Compound, Space group, Case, Method, Remark, Result
Y3ZnAl2, No. 123, -, SG4, -, volume 22.5 Å³/atom
MgCd3S3Se, No. 156, 3 GPa, HSE06 hybrid DFT, without LO-TO splitting, highest optical phonon frequency at Γ 338 cm^-1
NiZnTe, No. 216, -, r2SCAN meta-GGA, without LO-TO splitting, highest optical phonon frequency at Γ 160 cm^-1
Rb2SrSn2Se4, No. 12, -, DFT-LDA, doubtful, hole effective mass (harmonic mean over directions) 0.584 mₑ
Te2Se, No. 160, "(0001) biaxial strain, ε_∥ = -3%, ε_⊥ = 0", MACE-MPA-0+D3(BJ) (machine-learned potential), -, elastic strain energy 15.78 meV per atom; average of the two in-plane principal stresses (tension taken as positive) -3.069 GPa
InGa4AlN6, No. 156, -, GFN1-xTB (tight binding), without LO-TO splitting, highest optical phonon frequency at Γ 529 cm^-1
NbGa, Cmmm, -, PET-MAD-S 1.6 (machine-learned potential), doubtful: it relaxed to a cell whose proportions differ from the given one's by over 8%, lowest zone-center optical phonon frequency (negative if imaginary) 120.4 cm^-1
Pt4Zn6LiAu, No. 139, -, r2SCAN meta-GGA, -, volume 14.3 Å³/atom
hexagonal Sb2Te, -, -, DFT-LDA, -, volume 30.2 Å³/atom
Zr3Si4C7, No. 160, -, HSE06 hybrid DFT, -, enthalpy of formation -0.07 eV per atom
CaPdGa2Si, No. 44, -, DFT (PBEsol), -, volume 17.9 Å³/atom
RhCu2, No. 12, -, PET-OMat-S (machine-learned potential), -, enthalpy of formation 0.08 eV per atom